crystal	symmetry	functional	enthalpy of formation [eV atom⁻¹]
CuAl15Sn8O32	P1	r2SCAN	-2.55